Calculated properties

Formula & Case & Theory & S at carrier concentration 1e+18 cm⁻³ and T = 300 K [μV/K] & S at carrier concentration 1e+19 cm⁻³ and T = 300 K [μV/K] & S at carrier concentration 1e+20 cm⁻³ and T = 300 K [μV/K] & S at carrier concentration 1e+21 cm⁻³ and T = 300 K [μV/K] \\
\hline
vacancy-ordered double perovskite cesium hexachlorotitanate & CB electrons & HSE06 with spin–orbit coupling & -734 & -535 & -338 & -146 \\